DFT results

| Compound | Space group | Case | measured | Functional | Remark | Result |
|---|---|---|---|---|---|---|
| MoO₃ | #63 | - | - | r²SCAN+rVV10 | - | net magnetization 0.00 μB per atom |
| Mn₃Co₂RuAs₃ | #38 | - | - | DFT (r2SCAN) | - | net magnetization 1.40 μB per atom |
| K₂GeI₆ | #128 | - | - | r²SCAN+rVV10 | - | calculated energy band gap 0.51 eV |
| Hg₃Re₂O₈ | #12 | no spin | - | r²SCAN+rVV10 | - | mean atomic volume 18.7 Å³ per atom |
| α-Fe₂SiO₄ | - | - | density = 4.393 g/cm³ (fayalite, 298 K) | r²SCAN+U | - | crystal density 4.37 g/cm^3; formation energy with respect to competing phases -21 meV atom⁻¹ |
| LaInGaH | #156 | - | - | DFT (r2SCAN) | - | net magnetization 0.00 μB per atom |
| Sc₃Al₂N₄ | #164 | - | - | DFT (r2SCAN) | - | crystal density 3.97 g/cm^3; formation energy with respect to competing phases 137 meV atom⁻¹; cohesive energy 5.97 eV per atom; D(E_F) 0.19 per eV per atom |
| Nb₂BP | #194 | - | - | DFT (r2SCAN) | - | shear modulus 144 GPa; E 353 GPa |
| D03 NdMg₃ | - | - | - | DFT (r2SCAN) | - | enthalpy of formation -0.14 eV per atom |
| CrVO₃ | #2 | - | - | r²SCAN+U | - | max. atomic moment 2.41 Bohr magnetons; net magnetization 0.00 T; energy of the lowest non-ferromagnetic order relative to the ferromagnetic state -26 meV per magnetic atom |
| U₃BN | #63 | - | - | r²SCAN+rVV10 | - | crystal density 14.57 g/cm^3; formation energy with respect to competing phases 385 meV atom⁻¹; cohesive energy 6.24 eV per atom; D(E_F) 1.12 per eV per atom |
| BaAu₇As | #59 | - | - | DFT (r2SCAN) | - | crystal density 14.00 g/cm^3; formation energy with respect to competing phases 41 meV atom⁻¹; cohesive energy 3.53 eV per atom; D(E_F) 0.34 per eV per atom |
| Sc₂CO | #166 | - | - | r²SCAN+rVV10 | - | net magnetization 0.00 μB per atom |
| TiVSb | #194 | - | - | DFT-PBE | - | net magnetization 0.00 μB per atom |
| PrAg₄Zn | #216 | - | - | DFT (r2SCAN) | 4f moments left out | net magnetization 0.00 μB per atom |
| Mg₂Co₅NiC₂ | #123 | - | - | DFT (r2SCAN) | - | net magnetization 0.00 μB per atom |
| Nd₂Ru₃Si₃ | #129 | - | - | DFT (r2SCAN) | - | bulk modulus B 107 GPa |
| ordered In₀.₅Al₀.₅P | #26 | - | - | HSEsol | - | mean atomic volume 22.5 Å³ per atom |
| ReMn₆Ir₆ | #107 | - | - | DFT (r2SCAN) | - | max. atomic moment 3.76 Bohr magnetons; net magnetization 0.00 T; magnitude of the spin polarisation of the Fermi-level density of states 0.0 %; energy of the lowest non-ferromagnetic order relative to the ferromagnetic state -351 meV per magnetic atom |
| Sc₃Ni₂AgAl₃ | #189 | - | - | DFT (r2SCAN) | - | calculated energy band gap 0.00 eV |
| FeMoO₄·H₂O | #15 | - | - | r²SCAN+U | - | mean atomic volume 12.3 Å³ per atom |
| Ce₃CuGa₂Al₃ | #189 | - | - | DFT-PBE | - | net magnetization 0.00 μB per atom |
| CsKCdO₂ | #14 | - | - | DD-r²SCANH with spin-orbit coupling | - | difference between the lowest direct and fundamental band gaps (E_dir − E_g) in DD-r2SCANH 0.00 eV |
| CsPdF₅ | #2 | - | - | r²SCAN+rVV10 | - | mean atomic volume 16.7 Å³ per atom |
| Fe₂B₃O₇(OH) | #42 | - | - | r²SCAN+U | - | calculated energy band gap 2.11 eV |
| KCrAs | #129 | - | - | DFT (r2SCAN) | - | net magnetization 0.00 μB per atom |
| NaLuW2O8 | P-3m1 | - | - | DFT (r2SCAN) | - | net magnetization 0.00 μB per atom |
| CsAgTe | Cmcm | - | - | DFT (r2SCAN) | - | mean atomic volume 43.0 Å³ per atom |
| LiScF₄ | #119 | - | - | DFT (r2SCAN) | - | enthalpy of formation -3.85 eV per atom |
| Tl₂AgVS₄ | #15 | - | - | r²SCAN+rVV10 | - | bulk modulus B 25 GPa |
| LaAg₂BS₄ | #121 | - | - | DFT (r2SCAN) | - | calculated energy band gap 0.53 eV |
| Cr | Im-3m | - | density = 7.1 g/cm³ (given as specific gravity), cohesive energy = 397.48 kJ/mol, or 4.1196 eV per atom (atomisation enthalpy at 298 K from standard-state element) | DFT-PBE | - | crystal density 7.34 g/cm^3; formation energy with respect to competing phases 0 meV atom⁻¹; cohesive energy 4.12 eV per atom; D(E_F) 0.31 per eV per atom |